## Y2RuGa4Ge2 (space group I4/mmm, #139)
r2SCAN results
absorption cross section per unit volume of a small sphere in water from 400 to 700 nm: 13 μm²/μm³
absorption cross section per unit volume of a small sphere in water from 700 to 1350 nm: 6.2 μm²/μm³

## RuMo2Se4 (space group P-1)
r2SCAN results
first-neighbor distance r(Ru–Se): 2.48 Å
first-neighbor distance r(Mo–Se): 2.52 Å

## PoCl3F (space group C2/m, #12)
r2SCAN shifted to the HSE06 gap + spin-orbit coupling results
zero-frequency electronic refractive index: 2.10
ε∞: 4.40
n(589 nm): 2.23
optical birefringence (λ → ∞): 0.370
589 nm birefringence: 0.493
Abbe value: 9.9

## MgIr2Cu (space group C2/m, #12)
r2SCAN results
bare plasma frequency ωpl: 4.84 eV
RMS Fermi velocity: 4.08 ×10⁵ m/s
ρλ: 10.8 ×10⁻¹⁶ Ω m²
minimum plasma frequency: 2.82 eV
ωp,max: 6.30 eV
resistivity–mean free path product along the best axis: 7.43 ×10⁻¹⁶ Ω m²

## FeAl4 (space group C2/c, #15)
r2SCAN results
product of resistivity and electron mean free path along the least favourable axis: 48.1 ×10⁻¹⁶ Ω m²
spin polarization of the current: 41 %

## Mo2Ni3Si Laves phase
r2SCAN results
shear elastic modulus: 141 GPa
Young's modulus E: 359 GPa
negative ratio of transverse to axial strain: 0.27
calculated density: 9.11 g cm⁻³
B: 260 GPa
elastic anisotropy (universal index): 0.02

## MgPt6Al (space group P4/mmm, #123)
r2SCAN results
reflectance at 450 nm: 66 %
reflectance at 550 nm: 62 %
reflectance at 633 nm: 57 %
reflectance at 650 nm: 57 %

## Mg5Sn2 (space group Ibam)
r2SCAN results
unscreened plasma energy of the conduction electrons: 5.22 eV
minimum unscreened ħω_p over polarizations: 4.81 eV
energy of the lowest-lying plasmon: 12.39 eV
plasmonic quality factor −ε1/ε2 at 633 nm: 0.19
fraction of incident sunlight absorbed by an opaque specimen: 32 %
daylight transmission at 10 nm thickness: 12 %